DFT results

compound & symmetry & theory & remark & enthalpy of mixing ΔH$_{mix}$ from the I4/mmm end members CaZn$_{2}$Al$_{2}$ and CaZn$_{2}$Ga$_{2}$ [meV per atom] \\
\hline
GaAlZn$_{2}$Ca & F222 & optB86b-vdW & doubtful: it includes the strain energy of another functional's geometry & -1.032 \\